Calculated properties

Al1 As2 Ga1 In2 Sb2 [#8], +0.8% uniaxial strain along [001] by r2SCAN => longest distance from Al to its first shell of neighbours 2.754 Å, mean transverse strain -0.196 %
Pt2Al [Pnma], -1.2% biaxial strain in the (010) plane by r2SCAN => longest distance from Al to its first shell of neighbours 2.916 Å, strain normal to the (010) plane 1.316 %